Computed values

1. HfMoN2 (P-6m2), neutral Mo-on-Hf antisite, 32-atom cell, from the pure elements: GGA-PBEsol (remark: doubtful) formation energy 3.13 eV
2. TaWCN (Pmm2), neutral nitrogen vacancy defect (v_N), 32-atom supercell, referenced to the pure elements: GGA-PBE formation energy 3.86 eV
3. NbW3S7Se (Pm), neutral sulfur vacancy defect (v_S) (site 7 of 7), 24-atom supercell, referenced to the pure elements: optB88-vdW (remark: doubtful: it includes the strain energy of another functional's geometry) formation energy 2.88 eV
4. orthorhombic perovskite strontium hafnate (Pnma), neutral hydrogen interstitial (H_i), 40-atom supercell, referenced to the pure elements: r²SCAN+D3(BJ)-ATM (remark: doubtful: it includes the strain energy of another functional's geometry) formation energy 3.25 eV
5. InGa2AsSb2 (P3m1), neutral antimony on the arsenic site (Sb_As), 24-atom supercell, referenced to the pure elements: GGA-PBEsol formation energy 0.07 eV
6. ordered Ge0.4Si0.6 (Cm), neutral silicon vacancy defect (v_Si) (next to 1 Ge and 3 Si), 30-atom cell, Si-rich growth conditions: PET-OMat-S (machine-learned potential) formation energy 2.55 eV
7. ordered Hg0.5Zn0.5S (P6_3mc), neutral sulfur vacancy defect (v_S) (next to 1 Hg and 3 Zn), 32-atom supercell, referenced to the pure elements: GGA-PBE (remark: doubtful: it includes the strain energy of another functional's geometry) formation energy 1.58 eV
8. CaF2-type platinum dialuminide, neutral aluminum on the platinum site (Al_Pt), 24-atom cell, Al-rich growth conditions: PW91 (remark: doubtful: it includes the strain energy of another functional's geometry) formation energy 0.16 eV